compound & symmetry & case & theory & remark & formation energy with Fermi level in mid gap [eV] \\
\hline
tetragonal ordered GaSb0.75As0.25 & I-42m & interstitial Sb, in the growth that favours it most & r2SCAN+rVV10 with HSE06 band edges & - & 3.02 \\
K2TiO3 & Cmcm & Cl on O's site, site 4c at 0 0.84 0.25, in the growth that favours it most & r2SCAN with HSE06 band edges & - & 0.74 \\
monoclinic AgMnO4 & P2_1/c & Mn-site Mo, in equilibrium with the phases into which the crystal would decompose & r2SCAN with HSE06 band edges & - & 0.29 \\
hexagonal BaAl(BO3)F2 & P-62c & B-site Si, in the growth that favours it most & r2SCAN with HSE06 band edges & further charges may be stable & 0.59 \\
Ba3Sr4O7 & Immm & interstitial Sr, in the growth that favours it most & r2SCAN with HSE06 band edges & further charges may be stable & 1.83 \\
melilite-type Ba2ZnGe2O7 & - & Ge-site Al, in the growth that favours it most & r2SCAN with HSE06 band edges & - & 0.77 \\
baddeleyite-type TiO2 & - & interstitial Ti, in the growth that favours it most & r2SCAN with HSE06 band edges & further charges may be stable & 0.29 \\
hexagonal Ba3(BO3)P & P6_3/mmc & Ba-site La, site 2b at 0 0 0.25, in the growth that favours it most & r2SCAN with HSE06 band edges & further charges may be stable & 0.13 \\
Ba4La3F17 & P1 & Y on Ba's site, site 1a at 0.43 0.84 0.7, in the growth that favours it most & r2SCAN with HSE06 band edges & - & -1.67 \\
cubic Lu2Sn2O7 & Fd-3m & Sn-site Al, in the growth that favours it most & r2SCAN with HSE06 band edges & - & 0.59 \\
cubic Ba2GaNbO6 & Fm-3m & H at an interstitial site, in the growth that favours it most & r2SCAN with HSE06 band edges & - & 0.92 \\
monoclinic Tl2TeO3 & P2_1/c & Te-site Nb, in the growth that favours it most & r2SCAN+rVV10 with HSE06 band edges & - & 1.53 \\
β-Ga2O3 & C2/m & Ga-site Ir, site 4i at 0.34 0 0.19, in the growth that favours it most & r2SCAN with HSE06 band edges & further charges may be stable & 0.45 \\
HfZr3O8 & I-42m & Cr on Hf's site, in the growth that favours it most & r2SCAN with HSE06 band edges & - & 0.76 \\
melilite-type Ba2MgGe2O7 & - & O-site F, site 4e at 0.36 0.86 0.73, in the growth that favours it most & r2SCAN with HSE06 band edges & - & 0.44 \\
Rb4ThMo4O16 & C2/c & Nb on Mo's site, site 8f at 0.05 0.25 0.47, in the growth that favours it most & r2SCAN with HSE06 band edges & further charges may be stable & 1.04 \\
trigonal Sr3Al3Ge2SbO14 & P321 & Sb-site W, in the growth that favours it most & r2SCAN with HSE06 band edges & - & -0.14 \\
triclinic ZnGa3ON3 & P1 & Zn-site Gd, site 1a at 0.66 0.84 0.75, in equilibrium with the phases into which the crystal would decompose & r2SCAN with HSE06 band edges & further charges may be stable & 2.08 \\
BaSb2O6 & P-31m & Co on Sb's site, in the growth that favours it most & r2SCAN with HSE06 band edges & further charges may be stable & 2.00 \\
orthorhombic SnO & Pmn2_1 & Sn-site Gd, in the growth that favours it most & r2SCAN+rVV10 with HSE06 band edges & further charges may be stable & 2.05 \\
α-GeSe & - & Se-site N, in the growth that favours it most & r2SCAN+rVV10 with HSE06 band edges & - & 1.94 \\
monoclinic WO3 & P2_1/c & O-site vacancy, site 4e at 0.25 0.18 0.49, in the growth that favours it most & r2SCAN with HSE06 band edges & further charges may be stable & -1.00 \\
ferroelectric LiNbO3 & - & O-site F, in the growth that favours it most & r2SCAN with HSE06 band edges & further charges may be stable & -1.07 \\
walstromite (BaCa2Si3O9) & - & Ca-site Co, site 2i at 0.27 0.22 0.49, in the growth that favours it most & r2SCAN with HSE06 band edges & - & 0.87 \\
M-type LuTaO4 & C2/c & V on Ta's site, in the growth that favours it most & r2SCAN with HSE06 band edges & further charges may be stable & 0.44 \\
orthorhombic ordered PbZr0.2Ti0.8O3 & Cmm2 & Zr-site Nb, in the growth that favours it most & r2SCAN with HSE06 band edges & further charges may be stable & -0.38 \\
alpha-CaSiN2 & - & N-site O, site 8c at 0.2 0.57 0.41, in the growth that favours it most & r2SCAN with HSE06 band edges & further charges may be stable & 0.64 \\
CaLu2O4 & Pnma & Cl on O's site, site 4c at 0.08 0.25 0.58, in the growth that favours it most & r2SCAN with HSE06 band edges & further charges may be stable & 0.38 \\
weberite-type Y3TaO7 & C222_1 & Y-site Gd, site 4a at -0.03 0 0, in the growth that favours it most & r2SCAN with HSE06 band edges & Its formation energy is below zero at every Fermi level, so either the crystal takes up this defect in bulk, or a competing phase that would limit it isn't listed & -0.11 \\
orthorhombic MgZn2O3 & Imm2 & interstitial Zn, in the growth that favours it most & r2SCAN with HSE06 band edges & further charges may be stable & 1.22 \\
cubic Zn4P6ON12 & I-43m & O on the N site, in equilibrium with the phases into which the crystal would decompose & r2SCAN with HSE06 band edges & - & 0.71 \\
orthorhombic MgCuP & Pnma & interstitial Mg, in the growth that favours it most & r2SCAN with HSE06 band edges & further charges may be stable & 3.20 \\